DFT results

| Crystal | System | Functional | Shortest Fe-C distance (center to ligand) [Å] | Longest Fe-C distance (center to ligand) [Å] | Smallest C-Fe-C angle [degrees] | Largest C-Fe-C angle [degrees] | Smallest C-Fe-dmbd angle [degrees] | Largest C-Fe-dmbd angle [degrees] |
|---|---|---|---|---|---|---|---|---|
| gaseous Fe(dmbd)(CO)3⁺ | doublet, cation of: tricarbonyl(2,3-dimethylbutadiene)iron | ωB97X-D3(BJ) | 1.847 | 2.147 | 92 | 96 | 107 | 129 |